Y on a Hf site at the (011) twin boundary of monoclinic HfO$_2$, in charge state -1, with 1.13 nm² of boundary area per solute atom by DD-PBE0 (remark: not checked against measurements; no finite-size charge correction; the two grains differ in potential) → min E$_{seg}$ vs. substitutional solute in bulk HfO$_2$ (E$_{seg}$ < 0: segregation favored) -0.93 eV